{"compound": "orthorhombic NbPt5Al4", "space_group": "Pmmm, #47", "method": "r2SCAN meta-GGA", "nearest-neighbour Pt–Al distance [Å]": 2.61, "nearest-neighbour spacing d(Nb–Nb) [Å]": 2.82}
{"compound": "CaBi3Se6", "space_group": "P21/m", "method": "r²SCAN+rVV10", "nearest-neighbour Bi–Se distance [Å]": 2.76, "nearest-neighbour Ca–Se distance [Å]": 3.02}
{"compound": "monoclinic C2P4O4S4F4", "space_group": "P2/c, #13", "method": "r²SCAN+rVV10", "nearest-neighbour C–F distance [Å]": 1.35, "nearest-neighbour P–O distance [Å]": 1.62, "nearest-neighbour P–S distance [Å]": 1.87}
{"compound": "orthorhombic BaSrLaWO6", "space_group": "P222, #16", "method": "r²SCAN+U", "nearest-neighbour W–O distance [Å]": 1.93, "nearest-neighbour La–O distance [Å]": 2.33, "nearest-neighbour Sr–O distance [Å]": 2.54, "nearest-neighbour Ba–O distance [Å]": 2.67}
{"compound": "monoclinic Mn4O7F", "space_group": "Pc, #7", "method": "r²SCAN+U", "nearest-neighbour Mn–O distance [Å]": 1.83, "nearest-neighbour Mn–F distance [Å]": 1.95}
{"compound": "FeNiCu2", "space_group": "R3m", "method": "r2SCAN meta-GGA", "nearest-neighbour Fe–Ni distance [Å]": 2.48, "nearest-neighbour spacing d(Cu–Cu) [Å]": 2.51}
{"compound": "monoclinic NiPtZn", "space_group": "C2/m, #12", "method": "r2SCAN meta-GGA", "nearest-neighbour Pt–Zn distance [Å]": 2.56, "nearest-neighbour Ni–Zn distance [Å]": 2.60, "nearest-neighbour spacing d(Ni–Ni) [Å]": 2.61}
{"compound": "monoclinic Na4HgF7", "space_group": "Cm, #8", "method": "r2SCAN meta-GGA", "nearest-neighbour Hg–F distance [Å]": 2.07, "nearest-neighbour Na–F distance [Å]": 2.12}
{"compound": "TmH3", "space_group": "P-3c1", "method": "r2SCAN meta-GGA", "nearest-neighbour Tm–H distance [Å]": 2.08, "nearest-neighbour spacing d(H–H) [Å]": 2.09}
{"compound": "CaNi4P2", "space_group": "P42/mnm", "method": "r2SCAN meta-GGA", "nearest-neighbour Ni–P distance [Å]": 2.27, "nearest-neighbour Ca–P distance [Å]": 2.78}
{"compound": "trigonal CaY3Mg8", "space_group": "P3m1, #156", "method": "r2SCAN meta-GGA", "nearest-neighbour spacing d(Mg–Mg) [Å]": 2.96, "nearest-neighbour Y–Mg distance [Å]": 3.50, "nearest-neighbour Ca–Mg distance [Å]": 3.57}
{"compound": "monoclinic Sr2SiO4", "space_group": "P21/m, #11", "method": "r2SCAN meta-GGA", "nearest-neighbour Si–O distance [Å]": 1.64, "nearest-neighbour Sr–O distance [Å]": 2.46}
{"compound": "tetragonal Pd2Pt3Ag", "space_group": "P4/mmm, #123", "method": "r2SCAN meta-GGA", "nearest-neighbour spacing d(Ag–Ag) [Å]": 2.77, "nearest-neighbour spacing d(Pd–Pd) [Å]": 2.77, "nearest-neighbour spacing d(Pt–Pt) [Å]": 2.77}
{"compound": "tetragonal Ta4GeP", "space_group": "P4/mcc, #124", "method": "r2SCAN meta-GGA", "nearest-neighbour Ta–P distance [Å]": 2.56, "nearest-neighbour spacing d(Ge–Ge) [Å]": 2.59}
{"compound": "tetragonal La2NiIr3Sn4", "space_group": "P-4m2, #115", "method": "r2SCAN meta-GGA", "nearest-neighbour Ir–Sn distance [Å]": 2.60, "nearest-neighbour Ni–Sn distance [Å]": 2.62, "nearest-neighbour La–Ir distance [Å]": 3.43}
{"compound": "monoclinic MnAlCl6", "space_group": "C2, #5", "method": "r²SCAN+U+rVV10", "nearest-neighbour Al–Cl distance [Å]": 2.29, "nearest-neighbour Mn–Cl distance [Å]": 2.29}